When a (110) superlattice of perovskite SrTiO3 and BaZrO3 (1 and 1 cation planes in turn, stress-free) is calculated with PBEsol (remark: not checked against measurements), the energy with respect to 0.5 SrTiO₃ + 0.5 BaZrO₃ in their perovskite phases is 134.5 meV per formula unit.